DFT results

Q: What does r2SCAN+U shifted to the HSE06 gap give for Rb2UCl4F2 (C2/m)?
A: The refractive index at 589 nm (at 50° from a) is 1.60, the refractive index at 589 nm (at 40° from c) is 1.67 and the refractive index at 589 nm (along b) is 1.68.

Task: estimate the r2SCAN shifted to the HSE06 gap result for CaRuO4F (C2/m).
Answer: refractive index at 589 nm (along b) 1.94, refractive index at 589 nm (at 5° from a) 2.07 and refractive index at 589 nm (nearly perpendicular to the ab plane) 2.18